First-principles data

Ba6GeN2Te [P-6m2] / HSE06 / calculated smallest direct gap: 0.769 eV